DFT results

compound, system, functional, remark, reaction barrier measured from the adsorbed reactant [eV]
reaction Al(CH3CH(CH2)CH3)(acac)* → Al(CH3CH(CH2)CH3)* + acac* on Al-terminated RuAl(100), acac: acetylacetonate, RPBE//rev-vdW-DF2, DFT didn't follow the whole path, 1.75